Formula, Symmetry, System, Functional, Remark, Surface energy σ [J/m²]
tellurium-I(0001) surface, -, 21.9 Å slab, PET-MAD-S 1.6 (machine-learned potential), -, 0.50
InGa3Sb4(11-20) surface, #160, 8.9 Å slab, DFT (LDA), doubtful: it includes the strain energy of another functional's geometry, 0.58